Relaxed structures from a DFT study of Ni on Si's site at the C core of the 90° Shockley partial in SiC (F-43m)

They can include metastable forms and reference structures, such as a clean host or a free molecule. Learned potentials proposed many of the starting structures, and made any amorphous part.

The defect in the dipole's cell (C288NiSi287, charge -2), relaxed in r2SCAN:
576
Lattice="15.0888 -15.1411 0.0158 16.9147 15.1411 -0.0209 0 0 12.3218" pbc="T T T"
C 8.447 -7.869 0.013
Si 15.609 -7.253 0.006
C 15.644 -5.363 0.006
C 20.924 -5.393 0.006
Si 22.699 -4.791 0.021
Si 6.599 -4.694 0.01
Si 17.434 -4.735 0.006
C 22.743 -2.928 0.02
C 27.828 -2.905 0.005
C 6.522 -2.801 0.005
C 12.195 -2.819 0.001
C 17.536 -2.849 0.003
Si 2.869 -2.196 0.01
Si 14.036 -2.195 0.004
Si 19.345 -2.226 0.002
C 2.611 -0.308 0.032
C 14.296 -0.312 0.006
Si 0.803 0.322 0.004
Si 16.103 0.322 -0.002
Si 6.048 0.361 0.016
C 21.731 2.136 -0.004
C 16.284 2.211 0.002
C 27.279 2.178 -0.002
Si 18.096 2.835 0.003
Si 12.828 2.901 0.001
C 18.16 4.73 0.004
C 23.564 4.686 0.021
C 12.869 4.766 0.005
Si 19.964 5.343 0.011
Si 25.36 5.337 0.006
Si 14.633 5.38 0.003
C 9.339 7.24 -0.003
C 19.97 7.249 0.003
C 14.636 7.257 0.005
Si 11.101 7.859 0.016
Si 16.401 7.888 -0.001
Si 21.761 7.883 0.007
C 11.074 9.716 0.041
C 16.36 9.776 -0.006
C 21.73 9.79 -0.005
Si 12.813 10.367 0.003
Si 18.124 10.408 -0.008
C 18.026 12.298 -0.016
Si 10.915 0.502 0.139
Si 23.61 2.726 0.1
Si 24.495 -2.288 0.161
C 25.016 -0.469 0.488
Si 8.814 0.506 1.165
C 26.515 -0.472 1.307
C 9.409 -2.728 1.448
C 13.053 -12.93 1.543
Si 14.81 -12.295 1.548
C 14.74 -10.405 1.547
C 20.032 -10.37 1.53
Si 11.14 -9.785 1.549
Si 16.505 -9.773 1.547
C 11.141 -7.868 1.545
C 16.49 -7.888 1.545
C 21.775 -7.887 1.538
Si 18.26 -7.256 1.545
Si 12.934 -7.245 1.547
C 18.285 -5.381 1.545
C 7.55 -5.292 1.546
C 12.969 -5.345 1.547
Si 20.061 -4.765 1.548
Si 9.367 -4.658 1.507
Si 14.774 -4.726 1.547
C 20.131 -2.902 1.542
C 14.879 -2.835 1.549
Si 26.918 -2.309 1.546
Si 16.701 -2.204 1.543
Si 11.339 -2.148 1.527
C 22.197 -0.491 1.525
C 16.941 -0.32 1.531
Si 18.785 0.301 1.51
Si 30.154 0.316 1.511
C 3.261 2.228 1.532
C 13.651 2.221 1.542
C 18.976 2.193 1.533
C 8.45 2.319 1.466
Si 15.433 2.849 1.543
Si 20.831 2.78 1.543
Si 26.265 2.763 1.549
Si 4.982 2.903 1.516
Si 10.202 2.949 1.525
C 15.499 4.737 1.543
C 20.86 4.698 1.544
C 26.278 4.708 1.534
C 10.221 4.795 1.538
Si 6.698 5.402 1.508
Si 11.991 5.385 1.544
Si 17.282 5.365 1.542
C 17.292 7.258 1.54
C 22.672 7.252 1.547
Si 13.745 7.879 1.545
Si 19.075 7.886 1.54
C 13.707 9.755 1.544
C 19.04 9.786 1.534
Si 15.454 10.4 1.533
Si 20.819 10.429 1.534
C 15.361 12.284 1.52
Si 17.098 12.932 1.521
C 16.878 14.823 1.517
Si 23.545 -7.289 1.551
Si 7.547 -7.231 1.558
C 23.536 -5.448 1.561
Si 25.278 -4.815 1.617
C 3.821 -2.813 1.554
Si 21.912 -2.303 1.561
Si 5.606 -2.144 1.567
C 5.334 -0.257 1.612
C 11.757 -0.296 1.59
Si 3.477 0.343 1.563
Si 13.504 0.33 1.561
C 24.506 2.171 1.629
Si 22.675 5.311 1.57
C 11.987 7.245 1.553
C 25.234 -2.984 1.699
Ni 24.065 0.031 2.028
C 9.092 -0.275 2.893
Si 8.6 -2.102 3.021
C 29.256 -0.329 3.008
Si 21.418 0.235 3.025
Si 27.346 0.284 2.956
Si 7.58 2.948 3.014
C 7.581 4.8 3.042
Si 14.445 12.926 3.048
C 15.715 -12.926 3.087
Si 17.463 -12.287 3.091
C 12.057 -10.414 3.086
C 17.396 -10.404 3.086
Si 13.834 -9.781 3.086
Si 19.15 -9.762 3.081
C 8.445 -7.876 3.095
C 13.826 -7.884 3.085
C 19.131 -7.893 3.083
Si 15.608 -7.256 3.085
Si 20.896 -7.274 3.082
Si 10.237 -7.227 3.081
C 15.643 -5.367 3.085
C 20.9 -5.425 3.089
C 10.257 -5.296 3.07
Si 22.669 -4.835 3.098
Si 12.081 -4.701 3.086
Si 17.431 -4.738 3.085
Si 6.651 -4.637 3.092
C 22.65 -3.024 3.104
C 17.53 -2.854 3.084
C 27.831 -2.89 3.089
C 12.164 -2.802 3.097
C 6.644 -2.666 3.091
Si 2.861 -2.199 3.086
Si 14.026 -2.189 3.092
Si 19.329 -2.229 3.079
C 2.62 -0.307 3.086
C 14.297 -0.307 3.113
C 19.56 -0.347 3.061
Si 0.815 0.323 3.067
Si 10.866 0.349 3.092
Si 16.112 0.321 3.087
C 21.693 2.134 3.095
C 11.017 2.238 3.06
C 16.292 2.211 3.08
C 27.253 2.181 3.061
C 5.824 2.35 3.067
Si 23.601 2.666 3.134
Si 18.103 2.833 3.074
Si 29.028 2.822 3.058
Si 12.794 2.857 3.077
C 12.848 4.737 3.083
C 18.166 4.731 3.079
C 23.557 4.667 3.126
Si 19.971 5.346 3.081
Si 25.353 5.324 3.078
Si 9.344 5.402 3.073
Si 14.622 5.365 3.082
C 14.628 7.247 3.083
C 9.338 7.251 3.082
C 19.981 7.26 3.079
Si 11.104 7.858 3.097
Si 16.396 7.883 3.079
Si 21.777 7.899 3.082
C 11.083 9.705 3.118
C 16.356 9.771 3.073
C 21.762 9.83 3.074
Si 12.813 10.373 3.086
Si 18.12 10.405 3.071
C 18.021 12.296 3.061
Si 24.294 -2.229 3.244
Si 6.013 0.5 3.215
C 23.703 -0.544 4.003
Si 8.106 0.511 4.25
C 22.206 -0.517 4.509
C 26.697 -0.374 4.547
C 8.44 2.32 4.549
C 13.041 -12.934 4.62
Si 14.806 -12.301 4.626
C 14.737 -10.409 4.628
C 20.031 -10.366 4.63
Si 11.149 -9.779 4.625
Si 16.503 -9.776 4.627
C 11.142 -7.867 4.622
C 16.488 -7.89 4.626
C 21.779 -7.884 4.622
Si 18.257 -7.258 4.623
Si 23.548 -7.279 4.637
Si 7.544 -7.233 4.633
Si 12.935 -7.247 4.624
C 18.28 -5.385 4.626
C 23.543 -5.433 4.645
C 7.548 -5.297 4.632
C 12.971 -5.349 4.622
Si 20.055 -4.774 4.626
Si 9.363 -4.661 4.622
Si 14.774 -4.729 4.624
C 20.111 -2.913 4.632
C 3.804 -2.832 4.621
C 14.882 -2.841 4.626
C 9.401 -2.731 4.619
Si 21.879 -2.337 4.63
Si 26.934 -2.263 4.618
Si 16.699 -2.206 4.622
Si 5.571 -2.145 4.627
C 16.939 -0.322 4.623
Si 3.415 0.334 4.644
Si 13.441 0.341 4.649
Si 18.754 0.305 4.6
Si 30.138 0.312 4.563
C 3.255 2.228 4.62
C 13.64 2.223 4.622
C 18.961 2.198 4.618
Si 15.431 2.846 4.618
Si 20.804 2.8 4.61
Si 26.338 2.81 4.63
Si 4.979 2.909 4.619
Si 10.197 2.903 4.598
C 15.497 4.735 4.621
C 20.849 4.711 4.625
C 26.286 4.72 4.618
C 10.217 4.767 4.609
Si 22.661 5.326 4.634
Si 6.7 5.401 4.594
Si 11.985 5.375 4.625
Si 17.282 5.361 4.619
C 11.985 7.239 4.633
C 17.291 7.254 4.618
C 22.667 7.259 4.628
Si 13.745 7.873 4.623
Si 19.073 7.881 4.617
C 13.71 9.747 4.62
C 19.036 9.778 4.611
Si 15.455 10.4 4.611
Si 20.813 10.42 4.611
C 15.361 12.289 4.595
Si 17.1 12.932 4.597
C 16.883 14.825 4.58
Si 25.292 -4.801 4.667
C 25.262 -2.96 4.703
Si 11.295 -2.152 4.652
C 5.161 -0.282 4.681
C 11.576 -0.267 4.695
C 24.575 2.154 4.753
Si 24.948 0.273 5.008
C 7.824 -0.283 5.961
Si 8.317 -2.137 6.093
C 19.601 -0.342 6.126
C 29.354 -0.336 6.119
Si 21.466 0.245 6.077
Si 27.55 0.263 6.075
C 21.689 2.152 6.148
C 5.875 2.255 6.144
Si 7.589 2.934 6.102
C 7.581 4.788 6.128
Si 9.346 5.389 6.147
C 18.026 12.298 6.142
Si 14.459 12.911 6.136
C 15.711 -12.926 6.168
Si 17.458 -12.286 6.171
C 12.056 -10.412 6.169
C 17.397 -10.399 6.168
Si 13.835 -9.779 6.169
Si 19.149 -9.744 6.163
C 8.443 -7.877 6.175
C 13.823 -7.882 6.167
C 19.138 -7.873 6.164
Si 15.607 -7.255 6.167
Si 20.908 -7.254 6.162
Si 10.24 -7.24 6.162
C 15.641 -5.365 6.168
C 20.927 -5.386 6.169
C 10.271 -5.324 6.15
Si 22.703 -4.782 6.183
Si 6.599 -4.694 6.17
Si 12.089 -4.714 6.162
Si 17.43 -4.736 6.166
C 22.752 -2.906 6.189
C 27.836 -2.91 6.158
C 6.522 -2.801 6.166
C 12.193 -2.821 6.162
C 17.527 -2.849 6.168
Si 2.869 -2.196 6.169
Si 14.034 -2.196 6.165
Si 19.328 -2.225 6.16
C 2.613 -0.308 6.19
C 14.294 -0.313 6.166
Si 0.805 0.321 6.16
Si 16.099 0.321 6.155
Si 6.048 0.361 6.177
C 16.284 2.21 6.161
C 27.272 2.162 6.163
C 11.074 2.346 6.154
Si 18.094 2.835 6.156
Si 23.548 2.755 6.219
Si 29.041 2.829 6.151
Si 12.829 2.9 6.161
C 18.159 4.73 6.162
C 23.55 4.687 6.188
C 12.869 4.765 6.165
Si 19.961 5.345 6.163
Si 25.352 5.329 6.159
Si 14.633 5.379 6.163
C 9.34 7.24 6.157
C 19.969 7.25 6.162
C 14.636 7.257 6.163
Si 11.102 7.861 6.175
Si 16.401 7.887 6.158
Si 21.759 7.884 6.164
C 11.075 9.721 6.196
C 16.36 9.775 6.153
C 21.729 9.791 6.155
Si 12.818 10.364 6.159
Si 18.124 10.407 6.151
Si 24.521 -2.296 6.298
Si 10.916 0.502 6.299
C 25.088 -0.484 6.809
Si 8.815 0.505 7.326
C 26.607 -0.488 7.495
C 9.408 -2.729 7.609
C 8.451 2.318 7.626
C 13.057 -12.933 7.703
Si 14.814 -12.295 7.708
C 14.741 -10.405 7.708
C 20.033 -10.369 7.691
Si 11.13 -9.804 7.71
Si 16.507 -9.771 7.707
C 11.131 -7.883 7.706
C 16.492 -7.885 7.706
C 21.777 -7.886 7.699
Si 12.929 -7.253 7.708
Si 18.263 -7.251 7.705
Si 23.548 -7.292 7.71
Si 7.545 -7.23 7.717
C 12.965 -5.35 7.709
C 18.291 -5.372 7.706
C 23.542 -5.449 7.719
C 7.549 -5.293 7.707
Si 20.069 -4.753 7.707
Si 9.366 -4.659 7.668
Si 14.771 -4.729 7.708
C 20.146 -2.873 7.705
C 3.821 -2.813 7.714
C 14.874 -2.837 7.712
Si 21.926 -2.273 7.715
Si 26.96 -2.327 7.713
Si 16.694 -2.205 7.706
Si 5.606 -2.144 7.728
Si 11.338 -2.149 7.688
C 22.162 -0.384 7.664
C 16.927 -0.319 7.698
Si 3.476 0.342 7.723
Si 13.504 0.329 7.722
Si 18.754 0.307 7.674
Si 30.17 0.313 7.665
C 3.262 2.228 7.693
C 13.652 2.221 7.703
C 18.964 2.197 7.697
Si 26.267 2.726 7.708
Si 15.434 2.849 7.704
Si 20.805 2.799 7.701
Si 4.983 2.903 7.677
Si 10.203 2.948 7.685
C 15.499 4.737 7.704
C 20.851 4.708 7.707
C 26.246 4.671 7.696
C 10.222 4.794 7.698
Si 22.659 5.328 7.726
Si 6.699 5.402 7.668
Si 11.992 5.384 7.704
Si 17.283 5.364 7.703
C 11.988 7.245 7.712
C 17.292 7.258 7.701
C 22.668 7.256 7.708
Si 13.746 7.877 7.704
Si 19.074 7.886 7.7
C 13.71 9.752 7.703
C 19.039 9.785 7.695
Si 15.457 10.397 7.693
Si 20.818 10.43 7.694
C 15.366 12.282 7.679
Si 17.102 12.93 7.68
C 16.887 14.822 7.675
Si 25.289 -4.828 7.776
C 5.333 -0.257 7.773
C 11.758 -0.297 7.751
C 24.383 2.115 7.815
C 25.258 -2.99 7.856
Si 23.915 0.234 8.037
C 9.092 -0.275 9.054
Si 27.414 0.268 9.116
C 15.717 -12.926 9.247
C 12.055 -10.417 9.246
C 17.397 -10.403 9.247
Si 13.835 -9.781 9.247
Si 19.151 -9.761 9.241
C 13.825 -7.885 9.246
C 19.133 -7.891 9.244
Si 15.609 -7.255 9.246
Si 20.897 -7.274 9.241
Si 10.236 -7.229 9.244
C 15.645 -5.366 9.246
C 20.903 -5.421 9.246
C 10.256 -5.298 9.231
Si 12.08 -4.702 9.248
Si 17.433 -4.735 9.246
C 22.673 -3.023 9.25
C 17.533 -2.849 9.244
Si 2.861 -2.199 9.248
Si 19.329 -2.225 9.244
Si 8.599 -2.102 9.182
C 2.62 -0.307 9.247
C 19.549 -0.338 9.229
C 29.289 -0.333 9.168
Si 0.816 0.322 9.23
Si 21.352 0.262 9.201
C 11.017 2.238 9.221
C 16.291 2.212 9.245
C 27.253 2.17 9.217
C 5.824 2.35 9.228
Si 18.1 2.836 9.244
Si 29.033 2.821 9.217
Si 7.58 2.947 9.175
Si 12.794 2.856 9.238
C 12.848 4.736 9.243
C 18.165 4.733 9.243
C 7.582 4.799 9.203
Si 19.967 5.349 9.25
Si 25.354 5.329 9.246
Si 9.345 5.4 9.234
Si 14.622 5.364 9.243
C 9.339 7.249 9.242
C 14.628 7.246 9.244
C 19.98 7.261 9.242
Si 16.396 7.882 9.241
Si 21.774 7.903 9.246
C 16.356 9.771 9.235
C 21.761 9.832 9.235
Si 18.12 10.405 9.233
C 18.021 12.296 9.223
Si 14.457 12.919 9.213
Si 17.464 -12.287 9.252
C 8.444 -7.878 9.255
Si 22.671 -4.845 9.253
Si 6.65 -4.636 9.253
C 27.845 -2.904 9.259
C 12.162 -2.803 9.258
C 6.643 -2.666 9.251
Si 14.024 -2.189 9.255
C 14.296 -0.306 9.278
Si 10.866 0.349 9.253
Si 16.109 0.323 9.256
C 21.667 2.154 9.265
Si 23.544 2.761 9.348
C 23.549 4.689 9.286
Si 11.107 7.851 9.259
C 11.088 9.699 9.282
Si 12.821 10.362 9.251
Si 24.357 -2.347 9.414
Si 6.012 0.5 9.376
C 23.848 -0.514 9.873
Si 8.106 0.511 10.411
C 22.321 -0.511 10.578
C 26.746 -0.372 10.686
Si 30.141 0.312 10.734
C 8.44 2.319 10.71
C 16.884 14.825 10.746
C 13.043 -12.934 10.779
Si 14.807 -12.3 10.786
C 14.738 -10.408 10.787
C 20.031 -10.367 10.791
Si 11.152 -9.778 10.789
Si 16.505 -9.774 10.787
C 11.143 -7.866 10.782
C 16.49 -7.888 10.786
C 21.778 -7.886 10.781
Si 18.26 -7.255 10.784
Si 23.548 -7.284 10.797
Si 7.545 -7.23 10.797
Si 12.936 -7.246 10.785
C 18.286 -5.379 10.786
C 23.542 -5.437 10.802
C 7.549 -5.295 10.792
C 12.972 -5.348 10.783
Si 20.063 -4.768 10.787
Si 25.296 -4.819 10.837
Si 9.363 -4.66 10.783
Si 14.776 -4.728 10.786
C 20.133 -2.898 10.784
C 3.804 -2.831 10.783
C 14.885 -2.84 10.787
C 9.401 -2.731 10.78
Si 21.911 -2.336 10.78
Si 26.942 -2.263 10.786
Si 11.295 -2.151 10.813
Si 16.702 -2.205 10.787
Si 5.571 -2.145 10.788
C 5.16 -0.282 10.842
C 16.946 -0.32 10.79
Si 3.414 0.334 10.807
Si 13.439 0.342 10.812
Si 18.764 0.308 10.785
C 3.254 2.228 10.782
C 13.639 2.223 10.784
C 18.963 2.2 10.788
Si 15.43 2.847 10.783
Si 20.806 2.8 10.805
Si 26.344 2.811 10.792
Si 4.979 2.908 10.78
Si 10.196 2.902 10.759
C 15.496 4.736 10.784
C 20.851 4.711 10.795
C 26.287 4.721 10.778
C 10.217 4.766 10.77
Si 22.661 5.336 10.817
Si 6.7 5.399 10.754
Si 11.986 5.373 10.786
Si 17.282 5.362 10.784
C 11.986 7.236 10.796
C 17.29 7.255 10.781
C 22.667 7.263 10.789
Si 13.745 7.872 10.787
Si 19.073 7.882 10.782
C 13.711 9.745 10.787
C 19.035 9.779 10.773
Si 15.455 10.399 10.775
Si 20.813 10.42 10.774
C 15.362 12.289 10.763
Si 17.101 12.932 10.762
C 25.267 -2.977 10.886
C 11.575 -0.267 10.857
C 24.57 2.154 10.876
Si 24.991 0.273 11.081
C 7.824 -0.283 12.122
Si 27.528 0.281 12.242
C 15.709 -12.926 12.33
Si 17.456 -12.286 12.332
C 12.062 -10.405 12.329
C 17.396 -10.4 12.328
Si 13.838 -9.775 12.329
Si 19.148 -9.745 12.323
C 13.827 -7.879 12.327
C 19.136 -7.875 12.324
Si 20.906 -7.258 12.323
Si 10.243 -7.234 12.325
C 10.273 -5.32 12.31
Si 12.091 -4.711 12.323
Si 8.317 -2.136 12.254
C 19.655 -0.347 12.282
C 29.339 -0.332 12.289
Si 21.597 0.226 12.267
C 5.875 2.255 12.305
C 11.073 2.347 12.315
Si 29.041 2.835 12.31
Si 7.589 2.934 12.263
C 7.58 4.788 12.289
Si 9.346 5.389 12.309
Si 14.451 12.915 12.303
